First-principles data

When monoclinic YZrPt₂GeAs (space group P2₁/m, no. 11) is calculated with a learned potential, on a structure that the potential relaxed and DFT didn't, the volume by a learned potential, on a structure that it relaxed and DFT didn't is 17.65 Å³ per atom, the formation energy by a learned potential, on a structure that it relaxed and DFT didn't is -1.141 eV per atom and the energy above rivals by a learned potential, on a structure that it relaxed and DFT didn't is 93 meV per atom.
When triclinic K₂Nb₃AsO₁₁ (space group P1, no. 1) is calculated with a learned potential, on a structure that the potential relaxed and DFT didn't, the volume by a learned potential, on a structure that it relaxed and DFT didn't is 11.71 Å³ per atom, the formation energy by a learned potential, on a structure that it relaxed and DFT didn't is -2.484 eV per atom and the energy above rivals by a learned potential, on a structure that it relaxed and DFT didn't is 57 meV per atom.
We ran a learned potential, on a structure that the potential relaxed and DFT didn't on triclinic Li₃WO₅H (space group P-1, no. 2) and found that its volume by a learned potential, on a structure that it relaxed and DFT didn't is 9.49 Å³ per atom, its formation energy by a learned potential, on a structure that it relaxed and DFT didn't is -2.185 eV per atom and its energy above rivals by a learned potential, on a structure that it relaxed and DFT didn't is 35 meV per atom.
When tetragonal MnTi₃N₃ (space group P4/nmm, no. 129) is calculated with a learned potential, on a structure that the potential relaxed and DFT didn't, the volume by a learned potential, on a structure that it relaxed and DFT didn't is 9.80 Å³ per atom, the formation energy by a learned potential, on a structure that it relaxed and DFT didn't is -1.501 eV per atom and the energy above rivals by a learned potential, on a structure that it relaxed and DFT didn't is 38 meV per atom.